Simulation summary

| crystal | system | theory | remark | result |
|---|---|---|---|---|
| oxygen vacancy (V_O) close to the interface of arsenic-terminated GaAs(001) with Al2O3 | 5.9 Å into the amorphous Al2O3 from interface 1, the upper As-terminated (001) face of GaAs against Al2O3, total charge +1, reaction: H in the O vacancy → the vacancy + H on a nearby anion | HISS | one path at one site in one model; may include a change elsewhere in the stack; not checked against measurements | activation barrier in the forward direction 2.87 eV |
| a regular Si-Si bond near the interface of SiO2 on Si0.75Ge0.25(001) strained to Si | 1.5 Å into the Si0.75Ge0.25 from interface 1, total charge +1, reaction: Si-H-Si → Si-Si + H on a nearby anion | HISS | one path at one site in one model; not checked against measurements | activation barrier in the forward direction 2.04 eV; activation energy of the reverse reaction 1.78 eV; EFS − EIS 0.26 eV |
| oxygen monovacancy in the near-interface region of nitrogen-incorporated SiO2 on the 4H-SiC polar faces | 0.4 Å into the amorphous SiO2 from interface 1, the Si face, (0001), of 4H-SiC against nitrided SiO2, total charge 0, reaction: Si-Si + NH3 → Si-NH2 + H-Si | r²SCAN | one path at one site in one model; an end point may not be fully relaxed; may include a change elsewhere in the stack; the path dips below its start; not checked against measurements | activation barrier in the forward direction 0.65 eV; EFS − EIS -0.71 eV |